DFT results

We ran HSE on In4Al2As5Sb (Cm) and found that its theoretical bandgap is 0.94 eV.

We ran revPBE on BCTa4 (P4/mcc) and found that its theoretical bandgap is 0.00 eV.